First-principles data

Formula & Case & Theory & Remark & Intensity-weighted band center in the harmonic approximation [cm-1] \\
\hline
Q³ α-cristobalite SiO$_{2}$(101) surface (4.9 SiOH nm⁻²) & band of the C-H stretch of CH bonded to two C and Hf (10 modes per cell) at the reacting site after the step O-H* + HfCp2Me2 → O-Hf(C5H5)2Me* + CH4, 1.6 nm² cell & GGA-PBEsol & such values missed their lab check in r2SCAN+rVV10; the product may have lower forms & 3157 \\
clean Mo(110) & band of the rock of CH3 bonded to C (4 modes per cell) at the reacting site after the step Ru(dmbd)(CO)3 → Ru(dmbd)(CO)2* + CO* (dmbd = 2,3-dimethylbutadiene), 1.1 nm² cell & GGA-PBEsol & such values missed their lab check in r2SCAN+rVV10; the product may have lower forms & 985 \\